Y11Ni4In9 (Cmmm)
functional: DFT (r2SCAN)
density ρ: 6.57 g/cm3
energy above the convex hull of competing phases: -6 meV/atom
cohesive energy: 4.18 eV per atom
DOS at E_F: 0.52 per eV per atom

ZnGeF4 (P21)
functional: DFT (r2SCAN)
computed bandgap energy: 2.90 eV

Ge2SiS6 (C2/c)
functional: r²SCAN+rVV10
computed smallest valence-to-conduction band separation at the same k-point: 2.64 eV

MoSi2O7 (C2), (20-3) surface
functional: DFT (r2SCAN)
remark: may be polar
surface energy σ: 1.08 J m-2

La2Mo2Te5 (lanthanum molybdenum telluride) (Pmma)
functional: r²SCAN+rVV10
volume: 28.2 Å3/atom

MgAuInSe2 (magnesium gold indium selenide) (P21/m)
functional: r²SCAN+rVV10
formation energy from the elements: -0.80 eV per atom

Sr2Mn2NCl5 (P-421m)
functional: r²SCANh
formation energy from the elements: -2.06 eV per atom

Ge2O (Immm)
functional: r²SCAN+U
formation energy from the elements: -0.68 eV per atom

Sr7LaGe2V6O24 (R-3m)
functional: DFT (r2SCAN)
net spin moment: 0.17 μB per atom

B2As (C2/m)
functional: DFT (r2SCAN)
net spin moment: 0.00 μB per atom

Ge5Se4S (Cmcm)
functional: r²SCAN+rVV10
net spin moment: 0.00 μB per atom

intermetallic BaNi2Al (Cmme), spin-paired calculation
functional: DFT (r2SCAN)
volume: 25.0 Å3/atom

La3MoS6 (lanthanum molybdenum sulfide) (Pnnm)
functional: r²SCAN+rVV10
formation energy from the elements: -2.07 eV per atom

Li5Fe3O8 (C222)
functional: r²SCAN+U
remark: the magnetic order is undecided
net spin moment: 0.19 μB per atom

calcite-type MgCO3, (10-14) facet
functional: r²SCAN+rVV10
surface energy σ: 0.78 J m-2

Li3SrGaSe4 (lithium strontium gallium selenide) (Pca21)
functional: DFT (r2SCAN)
computed bandgap energy: 3.05 eV

MnB3 (manganese boride) (C2/m)
functional: DFT (r2SCAN)
formation energy from the elements: -0.24 eV per atom

(O2)Al2F8 (I41)
functional: r²SCAN+rVV10
volume: 10.1 Å3/atom

RbNiO2 (rubidium nickel oxide) (P-1)
functional: DFT (r2SCAN)
highest magnetic moment on any atom: 0.73 Bohr magnetons
μ_0M: 0.00 T
energy of the lowest non-ferromagnetic order relative to the ferromagnetic state: -14 meV per magnetic atom

CuGa2Si2 (copper gallium silicide) (P-3m1)
functional: DFT (r2SCAN)
formation energy from the elements: -0.03 eV per atom

CoMnGaCrN4 (P3m1)
functional: DFT (r2SCAN)
remark: the magnetic order is undecided
highest magnetic moment on any atom: 3.51 Bohr magnetons
μ_0M: 0.58 T
magnitude of the spin polarization at the Fermi level: 51 %
energy of the lowest non-ferromagnetic order relative to the ferromagnetic state: -71 meV per magnetic atom

Mn2Al2O7 (manganese aluminum oxide) (P2/m)
functional: DFT (r2SCAN)
volume: 9.6 Å3/atom

intermetallic Co8NiPd (P4/m), double counting: fixed, bands: pbesol, kelvin: 600
functional: PBEsol+DMFT at 600 K with a fixed double counting
magnetic-ion character at the poorer band edge in DMFT, set to 0 if gapless or if a wide band determines the gap: 0.00 %
mean long-time local moment on cobalt in dynamical mean-field theory: 1.25 Bohr magnetons

La2PdS5 (lanthanum palladium sulfide) (I4/mmm)
functional: r²SCAN+rVV10
density ρ: 5.33 g/cm3
energy above the convex hull of competing phases: 321 meV/atom
cohesive energy: 4.97 eV per atom
DOS at E_F: 0.50 per eV per atom